Simulation summary

With r²SCAN, we obtain for WMo9 in P4/mmm (remark: doubtful) a density of states within about 0.2 eV of the Fermi level of 0.583 states/eV per atom.